First-principles data

At the HSE06 level, neutral V_{O} (site 4 of 4) in SnGe₃O₈ in P2/m (48-atom cell) shows a theoretical largest Eg near the Fermi energy of 2.048 eV and a theoretical HOMO-LUMO gap of 2.048 eV.
At the PBEsol level, a (10-10) thin film of Ag₅Pt (about 13 Å thick ({11-20} on the underlying hexagonal axes), with Cu for the outermost Ag) shows a work function Φ of 4.7 eV.
According to LDA, InPt₂Hf₂Sb in I-42d has a reciprocal of the direction-averaged inverse hole effective mass of 0.489 m₀.
At the BEEF-vdW level, Si substituting for In in Pd2ZnIn in P4/mmm (1 in 8) (remark: doubtful: it includes the strain energy of another functional's geometry) shows an energy of substitution of 0.4 eV.